With TASK on r2SCAN geometries, we obtain for C_B-doped cubic BN (F-43m) at 3.12% B-site occupancy (2.7×10^21 cm^-3) (neutral dopant in a 3m configuration, repeated periodically, cell clamped at the dopant-free r2SCAN lattice, SO coupling ignored) (remark: not checked against measurements) a mean energy of the minority-spin C p level in the conduction band (above the valence band edge) of 5.69 eV, a bottom of the minority-spin C p level in the conduction band (above the valence band edge) of 4.97 eV, a top of the minority-spin C p level in the conduction band (above the valence band edge) of 5.96 eV, a filling of the minority-spin C p level in the conduction band of 0.0 % and a share on C of the minority-spin C p level in the conduction band of 41 %.